{"formula": "Pd₇ZrAs₂", "sg": "I4/mmm", "xc": "r2SCAN", "volume [Å³ per atom]": 16.5}
{"formula": "BaSr(SeO4)2", "sg": "R-3", "xc": "r2SCAN", "stiffness matrix element C11 [GPa]": 75.4, "stiffness matrix element C12 [GPa]": 39.4, "stiffness matrix element C13 [GPa]": 34.6, "stiffness matrix element C33 [GPa]": 50.6, "stiffness matrix element C44 [GPa]": 32.6, "stiffness matrix element C14 [GPa]": 11.0}